Simulation summary

Formula; Case; Theory; Remark; ⁷¹Ga C_Q [MHz]; Asymmetry parameter η of the electric field gradient tensor
amorphous InGaZnO4 quenched at 270 K/ps; "Ga atom (with a share of the trapped electrons; neighbours O at 1.90, 1.95 and 1.95 Å; nearest metal In at 2.92 Å; 1.5 Å from the defect) at an O vacancy (charge 0; the missing O was bonded to 1 In, 1 Ga and 2 Zn; nearest metals Ga at 1.5 Å, In at 1.9 Å, Zn at 2.2 Å, Zn at 2.5 Å and In at 3.5 Å)"; r2SCAN; "such values missed their lab check; a learned potential made the glass"; 12.7; 0.53